Calculated properties

Zn3SiTe (Pmmm) was studied in WC (remark: doubtful: it includes the strain energy of another functional's geometry), where its heat of formation equals 0.22 eV/atom.
Within GGA-PBE, rhombohedral Li₂TiMoO₆ (R3) (-3% biaxial strain parallel to (112̄0)) is found to have a cell volume per atom of 10.0 A^3/atom.
Within HSE06@PBE, a 2D sheet of ordered W₀.₅Mo₀.₅S₂ is found to have a calculated E_g of 2.26 eV.
B2 NiMn (Pm-3m) (on the lattice of NiGa) was studied in PW91, where its electronic DOS in a window of about ±0.2 eV centered on the Fermi energy equals 0.770 states/eV per atom, its average Fermi velocity equals 3.223 10⁵ m/s, its spin polarisation near the Fermi level equals -62.74 % and its largest on-site spin moment equals 3.492 μB.